Simulation summary

- LaCuS$_{2}$ (P3m1, trigonal), (11-20) slab, 10.1 Å film: HSE12 ionization energy 4.85 eV
- SrCaGe (F-43m, cubic), (110) slab, 5.2 Å film: PET-OMat-S+D3(BJ) (machine-learned potential) surface energy 0.66 J/m2